Calculations on stannite-type Cu₂ZnSnSe₄ (uniaxial strain ∥ [001]: -3%) with DFT (PBEsol) yield an average transverse strain of 1.213 %.
With r2SCAN meta-GGA, we obtain for hexagonal Mo₂NbN₃ [#174] (uniaxial strain ∥ [0001]: +0.75%) an average transverse strain of -0.214 %.
Calculations on tetragonal NaLi₂F₃ [#139] (uniaxial strain ∥ [001]: -2%) with DFT (PBE) yield an average transverse strain of 0.548 %.
Calculations on rhombohedral Cs₄BaBr₆ [#167] (uniaxial strain ∥ [11-20]: +3.6%) with DFT (PBE) yield an average transverse strain of -1.009 %.
With DFT (PBE), we obtain for tetragonal Sr₂HfNbO₆ [#123] (uniaxial strain ∥ [001]: +0.75%) an average transverse strain of -0.145 %.
Calculations on InGa2Al3N6 [P3m1] (-3% uniaxial strain along [0001]) with DFT (PBEsol) yield an average transverse strain of 0.746 %.
With DFT (PBE), we obtain for tetragonal Ba₂ZrTiO₆ [#123] (uniaxial strain ∥ [110]: -2%) an average transverse strain of 0.491 %.
With DFT (PBEsol), we obtain for SiGe [P3m1] (-2% uniaxial strain along [0001]) an average transverse strain of 0.366 %.
With r2SCAN meta-GGA, we obtain for ilmenite-type MnGeO₃ (uniaxial strain ∥ [0001]: -1.2%) an average transverse strain of 0.278 %.
Calculations on tetragonal SnHfO₄ [#113] (uniaxial strain ∥ [110]: +3%) with r2SCAN meta-GGA yield an average transverse strain of -0.402 %.
With PBE+D3(BJ), we obtain for trigonal Al₄TeSeS₂ [#156] (uniaxial strain ∥ [11-20]: +1%) an average transverse strain of -0.242 %.
With DFT (PBEsol), we obtain for tetragonal Mg₆CdZnO₈ [#123] (uniaxial strain ∥ [001]: -2%) an average transverse strain of 0.599 %.
Calculations on tetragonal Bi₂Pd [#139] (uniaxial strain ∥ [110]: -2.4%) with PBE+D3(BJ) yield an average transverse strain of 0.984 %.
Calculations on trigonal CrCuSeTe [#156] (uniaxial strain ∥ [0001]: +0.8%) with DFT (PBEsol) (remark: doubtful) yield an average transverse strain of -0.311 %.
With DFT (PBE), we obtain for rhombohedral Rb₃Au₃Sb₂ [#166] (uniaxial strain ∥ [0001]: -2.25%) an average transverse strain of 0.981 %.
Calculations on PdNiAs [P-62m] (+2.4% uniaxial strain along [11-20]) with DFT (PBE) yield an average transverse strain of -0.930 %.